Calculated properties

1. EuSb2O4I in P4/mmm: r2SCAN meta-GGA electronic density of states near the Fermi level (within about 0.2 eV) 0.389 states/eV per atom, DOS spin polarization near E$_F$ 71.81 %, largest local magnetic moment (spin contribution) 6.128 Bohr magnetons
2. WNbRuCu in P2/m: DFT-LDA electronic density of states near the Fermi level (within about 0.2 eV) 0.681 states/eV per atom, average band velocity magnitude at E$_F$ 4.662 10⁵ m/s
3. TaNbAsP in Pmm2, -2% biaxial strain in the (001) plane: DFT-LDA electronic density of states near the Fermi level (within about 0.2 eV) 0.141 states/eV per atom
4. ZrTiRh in #129: SCAN electronic density of states near the Fermi level (within about 0.2 eV) 0.641 states/eV per atom
5. Mo2NiRh in Pmm2, on the lattice of Mo2IrRh: AM05 electronic density of states near the Fermi level (within about 0.2 eV) 0.821 states/eV per atom, average band velocity magnitude at E$_F$ 3.755 10⁵ m/s
6. AgCuHgPbTe$_4$ in #82, in the AgCuHgGeTe$_4$ lattice: HSE06 hybrid DFT electronic density of states near the Fermi level (within about 0.2 eV) 0.063 states/eV per atom
7. HfZrSe$_2$Te$_2$ in #10: BEEF-vdW electronic density of states near the Fermi level (within about 0.2 eV) 0.162 states/eV per atom
8. CoCu4In in F-43m: DFT-LDA (remark: not the ground state) electronic density of states near the Fermi level (within about 0.2 eV) 0.683 states/eV per atom, DOS spin polarization near E$_F$ -36.68 %, largest local magnetic moment (spin contribution) 0.811 Bohr magnetons